First-principles data

DFT-LDA predicts that a neutral zirconium vacancy (13-fold site) in Sn2AuZr6 (P31m) (27-atom supercell, referenced to the pure elements) (remark: doubtful: it includes the strain energy of another functional's geometry) has an energy of formation of 3.2 eV.
HSE06 hybrid DFT predicts that lanthanum-site yttrium in Sn2La2O7 (Fd-3m) (1 out of 8) has a theoretical largest energy gap near the Fermi level of 4.492 eV and a theoretical E_gap (HOMO-LUMO) of 4.492 eV. In experiments on undoped Sn2La2O7 (cubic, Fd-3m), the optical gap is 3.93 eV (hydrothermal powder, 13 nm crystallites, from absorption edge, UV-vis diffuse reflectance).
r2SCAN meta-GGA predicts that GaAu2Mg3Ca2 (0 1 0) (Cm) (t_film = 10.9 Å) has a surface energy per unit area of 0.9 J/m².
rMS-RPBEl gives a neutral zinc vacancy (site 3 of 4) in Zn4CdMg2O7 (R3m) (42 atoms/cell) a total spin magnetic moment of the cell of 1.948 μ_B and a maximum spin magnetic moment on a single atom of 0.324 μ_B.
optB88-vdW predicts that Pt3Co (11-20) (R-3m) (t_film = 4.1 Å) has a work function of 5.1 eV.
HSE06 hybrid DFT predicts that a neutral nickel vacancy in Cu2NiSi (I-4m2) (32 atoms/cell) has an electronic density of states near the Fermi level (within about 0.4 eV) of 0.285 states/eV per atom.
DFT-LDA gives NiLaGe3 (1 0 0) (I4mm) (t_film = 4.4 Å) a work function of 4.4 eV.
HSE06 hybrid DFT gives Te substituting for Si (site 1 of 3) in 6H-SiC (P63mc) (1 in 24) a theoretical largest energy gap near the Fermi level of 2.189 eV, a theoretical E_gap (HOMO-LUMO) of 0.000 eV and a maximum spin magnetic moment on a single atom of 0.000 μ_B. As measured, undoped SiC (6H, P63mc) has a band gap of 3.05 eV.
HSE06 hybrid DFT predicts that MnTl2SiSe4 (I-42m) (remark: not the ground state) has a volume per atom of 27 Å^3/atom.
mBEEF gives CdCu2GeS3Se (Cm) (remark: doubtful: it includes the strain energy of another functional's geometry) a ΔEf of -0.4 eV per atom.
HSE06 hybrid DFT gives a neutral germanium vacancy (site 1 of 3) in Ge5Si2 (Imma) (28-atom supercell, Si-rich conditions) (remark: doubtful: it includes the strain energy of another functional's geometry) an energy of formation of 3.1 eV.
r2SCAN+SOC gives a neutral Ta-on-Nb antisite (site 4 of 5) in TaNb14Rh (P4/mmm) (32-atom cell) an electronic density of states near the Fermi level (within about 0.4 eV) of 1.113 states/eV per atom.
HISS gives a neutral copper vacancy (next to 10 Cu and 2 Mo) in Cu5Mo (R-3c) (36 atoms/cell) an electronic density of states near the Fermi level (within about 0.4 eV) of 0.451 states/eV per atom.
vdW-DF3-opt1 gives neutral carbon in an interstitial position in CuAu6 (P4/mmm) (28-atom supercell, Cu-rich conditions) (remark: doubtful: it includes the strain energy of another functional's geometry) an energy of formation of 3.4 eV.
r2SCAN meta-GGA predicts that Pd substituting for Ru in NbRuCu4 (F-43m) (25% Pd) has an electronic density of states near the Fermi level (within about 0.4 eV) of 0.490 states/eV per atom.
PET-OMat-S (machine-learned potential) gives In2PSb (Cm) a B0 of 45 GPa.
HSE06 hybrid DFT predicts that oxygen-site chlorine in pyrite IrO2 (1 out of 16) has a substitutional energy of 2.8 eV.
r2SCAN meta-GGA predicts that AlGaP2 (P3m1) has an a-axis lattice constant of 3.852 Å and a unit cell dimension c of 6.345 Å.
r2SCAN meta-GGA gives SnPtCa (10-10) (P-62m) (t_film = 6.4 Å) a theoretical energy gap of 0.0 eV.
r2SCAN+SOC predicts that tellurium-site phosphorus in Bi2Ba5OTe (P4/mmm) (1 out of 4) (remark: doubtful: it includes the strain energy of another functional's geometry) has a substitutional energy of 1.7 eV.
DFT (PBEsol) predicts that the (100) surface of YTiNbIr2 (I-4m2) (4.3 Å film) has an electronic density of states near the Fermi level (within about 0.2 eV) of 0.887 states/eV per atom.
r2SCAN meta-GGA gives a film with its surfaces parallel to the (001) planes of AlCu2 (film thickness ca. 8 Å, {0001} surface in the underlying hexagonal setting, Sn substitution at the outermost Al positions) an electronic density of states near the Fermi level (within about 0.2 eV) of 0.346 states/eV per atom.
DFT (PBEsol) gives CuIr2Mg3 (1 0 0) (Cmmm) (t_film = 4.3 Å) a work function of 3.4 eV.
r2SCAN meta-GGA predicts that NiLaGeN (P4/nmm) has an electronic density of states near the Fermi level (within about 0.2 eV) of 0.482 states/eV per atom.